DFT results

When an O atom (bonded to 1 In and 2 Ga; 2.63 Å from the defect) at interstitial H (charge -1; as H on metal; nearest metals Ga at 1.5 Å, In at 2.7 Å, Ga at 2.8 Å, Ga at 3.5 Å and Ga at 3.6 Å) in a-In-Ga-O (cation ratio In:Ga = 1:2) is calculated with DFT-r2SCAN (remark: such values missed their lab check; a learned potential made the glass; usually not the lowest form at this charge; includes a lasting rearrangement of the glass), the ¹⁷O quadrupole coupling constant (C_Q) is 4.77 MHz and the asymmetry parameter of the nuclear quadrupole interaction is 0.51. We ran LAK on r2SCAN geometries on an O atom (bonded to 1 In and 2 Ga; 2.92 Å from the defect) at interstitial H (charge -1; as H on metal; nearest metals Ga at 1.7 Å, In at 2.1 Å, In at 2.1 Å, In at 2.9 Å and Ga at 3.2 Å) in amorphous phase of In-Ga-Zn-O with 3:2:1 cation stoichiometry (remark: such values missed their lab check; a learned potential made the glass; usually not the lowest form at this charge) and found that its ¹⁷O quadrupole coupling constant (C_Q) is 4.06 MHz.